CdI2-type CoBr2 was studied in LDA, where its maximum site-projected spin moment equals 2.225 μB. Measurements on it find an ordered moment of 2.86 μB (for Co, 4.2 K).